{"formula": "CaF2-type CoSi₂", "case": "+1% biaxial strain in the (110) plane", "xc": "PBEsol", "density of states within about 0.2 eV of the Fermi level [states/eV per atom]": 0.349, "mean Fermi velocity [10⁵ m/s]": 7.351, "Drude plasma energy (mean over directions) [eV]": 6.410, "resistivity times mean free path, ρλ (mean over directions) [10⁻¹⁶ Ω m²]": 9.272, "energy relative to the unstrained cell [meV/atom]": 2.493, "mean in-plane stress, positive in tension [GPa]": 3.050, "measured": "unstrained CoSi2 (Fm-3m): plasma energy = 5.8 eV (optical)"}
{"formula": "IrRhZnGa", "sg": "F-43m, cubic", "case": "-3% biaxial strain in the (110) plane", "xc": "optB86b-vdW", "density of states within about 0.2 eV of the Fermi level [states/eV per atom]": 0.246, "mean Fermi velocity [10⁵ m/s]": 8.962, "energy relative to the unstrained cell [meV/atom]": 33.61, "mean in-plane stress, positive in tension [GPa]": -13.89}
{"formula": "L10 TiIr", "xc": "HSE06", "density of states within about 0.2 eV of the Fermi level [states/eV per atom]": 0.581, "mean Fermi velocity [10⁵ m/s]": 5.793, "energy relative to the Cmmm structure [meV/atom]": 55.21}
{"formula": "Ti₂ZnGa", "sg": "P4/mmm, tetragonal", "xc": "LDA", "density of states within about 0.2 eV of the Fermi level [states/eV per atom]": 0.875, "mean Fermi velocity [10⁵ m/s]": 3.021}
{"formula": "Ti₃MoN₂", "sg": "Imm2, orthorhombic", "xc": "mBEEF", "remark": "doubtful: the average over energy may be far from the value at the Fermi level itself, and can even change the other way", "density of states within about 0.2 eV of the Fermi level [states/eV per atom]": 0.666}
{"formula": "Ta₄GaSiN₂", "sg": "P-6m2, hexagonal", "case": "on the lattice of V4GaSiN2", "xc": "PBEsol", "density of states within about 0.2 eV of the Fermi level [states/eV per atom]": 0.386}
{"formula": "ScAg₅Si", "sg": "P4/mmm, tetragonal", "case": "on the lattice of ScPt5Si", "xc": "HISS", "density of states within about 0.2 eV of the Fermi level [states/eV per atom]": 0.359}
{"formula": "Cd₄SnSe₅", "sg": "I4/mmm, tetragonal", "case": "+1% uniaxial strain along [110]", "xc": "HSE06", "density of states within about 0.2 eV of the Fermi level [states/eV per atom]": 0.095, "energy relative to the unstrained cell [meV/atom]": 0.667, "uniaxial stress, positive in tension [GPa]": 0.916}
{"formula": "Mo₃TiC₂Ge₂", "sg": "P3m1, trigonal", "case": "on the lattice of Nb3TiC2Ge2", "xc": "r2SCAN+SOC", "remark": "doubtful", "density of states within about 0.2 eV of the Fermi level [states/eV per atom]": 0.435}
{"formula": "CaLa₂Mg", "sg": "P4/mmm, tetragonal", "case": "on the lattice of CaLa2Zn", "xc": "r2SCAN", "density of states within about 0.2 eV of the Fermi level [states/eV per atom]": 0.888, "mean Fermi velocity [10⁵ m/s]": 2.781, "Drude plasma energy (mean over directions) [eV]": 2.678, "Drude plasma energy (in the basal plane) [eV]": 2.733, "Drude plasma energy (along c) [eV]": 2.566, "resistivity times mean free path, ρλ (mean over directions) [10⁻¹⁶ Ω m²]": 24.46}
{"formula": "BaVNiP2", "sg": "I-4m2", "xc": "PBEsol+SOC", "density of states within about 0.2 eV of the Fermi level [states/eV per atom]": 0.434, "largest spin moment on one atom [μB]": 0.980, "largest orbital moment on one atom, in size [μB]": 0.006}
{"formula": "WRu₂Ni", "sg": "P4/mmm, tetragonal", "xc": "LDA", "density of states within about 0.2 eV of the Fermi level [states/eV per atom]": 0.615, "mean Fermi velocity [10⁵ m/s]": 4.484}
{"formula": "VRe", "sg": "Pm-3m, cubic", "xc": "LDA", "density of states within about 0.2 eV of the Fermi level [states/eV per atom]": 0.480, "mean Fermi velocity [10⁵ m/s]": 5.339}
{"formula": "NaCl-type SiTe", "xc": "LDA", "density of states within about 0.2 eV of the Fermi level [states/eV per atom]": 0.234, "mean Fermi velocity [10⁵ m/s]": 6.851, "energy relative to the Cmc21 structure [meV/atom]": 119.6}
{"formula": "TaW₂MoCo₂", "sg": "Fmm2, orthorhombic", "xc": "GAM", "density of states within about 0.2 eV of the Fermi level [states/eV per atom]": 0.953}
{"formula": "ZnPbPAs", "sg": "R3m, rhombohedral", "case": "on the lattice of ZnSnPAs", "xc": "PBEsol", "density of states within about 0.2 eV of the Fermi level [states/eV per atom]": 0.088}
{"formula": "SnCGeSi₅", "sg": "Pmm2, orthorhombic", "case": "+4.5% shear strain between [001] and [010]", "xc": "mBEEF", "density of states within about 0.2 eV of the Fermi level [states/eV per atom]": 0.058, "energy relative to the unstrained cell [meV/atom]": 9.588, "shear stress [GPa]": 3.509}
{"formula": "ZrTe2", "sg": "R-3m", "case": "+2.4% uniaxial strain along [11-20]", "xc": "HSEsol+SOC", "density of states within about 0.2 eV of the Fermi level [states/eV per atom]": 0.168, "mean Fermi velocity [10⁵ m/s]": 4.672}
{"formula": "MgAgPdAu", "sg": "Pmmm, orthorhombic", "xc": "HSE06", "density of states within about 0.2 eV of the Fermi level [states/eV per atom]": 0.202, "mean Fermi velocity [10⁵ m/s]": 9.605, "shear modulus (Hill average) [GPa]": 47.00, "Young's modulus (Hill average) [GPa]": 123.8, "Poisson's ratio (Hill average)": 0.317, "longitudinal speed of sound in a polycrystal [km/s]": 4.004}
{"formula": "Pd5SnSe2", "sg": "I4/mmm", "case": "+1.5% biaxial strain in the (001) plane", "xc": "rVV10", "density of states within about 0.2 eV of the Fermi level [states/eV per atom]": 0.514, "energy relative to the unstrained cell [meV/atom]": 2.807, "mean in-plane stress, positive in tension [GPa]": 1.366}
{"formula": "In₃SbTe₂", "sg": "Immm, orthorhombic", "case": "at 2 GPa", "xc": "rev-vdW-DF2", "density of states within about 0.2 eV of the Fermi level [states/eV per atom]": 0.296}
{"formula": "TiW3", "sg": "P4/mmm", "xc": "AM05", "density of states within about 0.2 eV of the Fermi level [states/eV per atom]": 0.697, "mean Fermi velocity [10⁵ m/s]": 5.974}
{"formula": "Rh₃Ir", "sg": "Pm-3m, cubic", "case": "+1.5% uniaxial strain along [001]", "xc": "GAM", "density of states within about 0.2 eV of the Fermi level [states/eV per atom]": 1.497, "mean Fermi velocity [10⁵ m/s]": 4.364, "energy relative to the unstrained cell [meV/atom]": 2.696, "uniaxial stress, positive in tension [GPa]": 4.433}
{"formula": "AgGaSSe", "sg": "C2/m, monoclinic", "xc": "r2SCAN", "density of states within about 0.2 eV of the Fermi level [states/eV per atom]": 0.595}
{"formula": "BaPt2Zn2", "sg": "I4/mmm", "case": "+3.38% shear strain between [100] and [001]", "xc": "OFR2", "density of states within about 0.2 eV of the Fermi level [states/eV per atom]": 0.367}
{"formula": "TiW₄", "sg": "R-3m, rhombohedral", "case": "on the lattice of TiTa4", "xc": "r2SCAN+SOC", "density of states within about 0.2 eV of the Fermi level [states/eV per atom]": 0.611}
{"formula": "MgHfPt4Zn2", "sg": "P4/mmm", "xc": "HISS", "density of states within about 0.2 eV of the Fermi level [states/eV per atom]": 0.234}
{"formula": "AgAuSn", "sg": "R-3m", "xc": "r2SCAN+rVV10", "density of states within about 0.2 eV of the Fermi level [states/eV per atom]": 0.295}
{"formula": "Hf₂GaN", "sg": "P6₃/mmc, hexagonal", "case": "+1.5% uniaxial strain along [1-100], other dimensions held", "xc": "GAM", "remark": "doubtful", "density of states within about 0.2 eV of the Fermi level [states/eV per atom]": 0.330}
{"formula": "SrPtAl", "sg": "P-62m, hexagonal", "xc": "vdW-DF-cx", "density of states within about 0.2 eV of the Fermi level [states/eV per atom]": 0.496}
{"formula": "La₂CuAu", "sg": "Amm2, orthorhombic", "xc": "r2SCAN", "density of states within about 0.2 eV of the Fermi level [states/eV per atom]": 0.706, "mean Fermi velocity [10⁵ m/s]": 3.789, "Drude plasma energy (mean over directions) [eV]": 3.617, "resistivity times mean free path, ρλ (mean over directions) [10⁻¹⁶ Ω m²]": 18.60}
{"formula": "MoAs₂", "sg": "C2/m, monoclinic", "case": "+6.75% shear strain between [001] and [010]", "xc": "AM05", "density of states within about 0.2 eV of the Fermi level [states/eV per atom]": 0.336}